DFT (r2SCAN) run on BaIrZn3 in Pm-3m finished: states at Fermi level with spin-orbit coupling = 0.50 per eV per atom